First-principles data

crystal & space group & case & functional & remark & specific surface energy [J/m2] \\
\hline
Co3Si & I4/mcm & (101) surface, 4.0 Å film & DFT-r2SCAN & doubtful & 1.79 \\